1. Si substituting for Mo at the Σ3 (111)[1-10] symmetric tilt grain boundary in bcc Mo, boundary area 0.17 nm² per silicon atom, laterally clamped tension normal to the boundary at 0 K, bicrystal with 30 sites, least width 4.5 Å, boundary spacing 14 Å, clean bicrystal length as gauge length, tension counted positive: PBEsol (remark: not fully relaxed) normal stress (at 14.25% strain) 21.7 GPa, normal stress (at 15% strain) 18.8 GPa
2. Σ9 (114)[1-10] symmetric tilt grain boundary in bcc W, extension normal to the interface at 0 K, in-plane cell vectors frozen, 34-site bicrystal, minimum width 4.5 Å, interfaces 13 Å apart, 520 eV kinetic energy cutoff, strain relative to the solute-free bicrystal length, tensile stress positive: r2SCAN (remark: not fully relaxed) normal stress (at 14.25% strain) 20.9 GPa, normal stress (at 15% strain) 22.0 GPa